We ran DFT-PBEsol on a thin film exposing the (110) face of LaPt (about 13 Å thick, with Gd for the outermost La) and found that its mean distance to the nearest neighbour is 2.838 Å, its height between the outermost atoms is 10.45 Å and its distance from a replaced site to the nearest atom of the rest of the film is 2.762 Å.
When the (100) surface of Y2Ge5 (space group Pmmn) (3.9 Å film) is calculated with DFT-r2SCAN, the mean distance to the nearest neighbour is 2.627 Å, the distance between the film's outermost nuclei is 3.770 Å and the shortest distance between two atoms is 2.476 Å.
When a (001)-oriented surface of ScHf₄N₄ (space group I4/m) (4.5 Å film) is calculated with DFT-r2SCAN, the mean distance to the nearest neighbour is 2.179 Å, the distance between the film's outermost nuclei is 2.393 Å and the shortest distance between two atoms is 2.162 Å.
When a (010)-oriented surface of ordered Cd₀.₇₅Hg₀.₂₅S₀.₇₅Se₀.₂₅ (space group Cm) (8.4 Å film) is calculated with DFT-HSE06, the mean distance to the nearest neighbour is 2.502 Å, the distance between the film's outermost nuclei is 7.008 Å and the shortest distance between two atoms is 2.446 Å.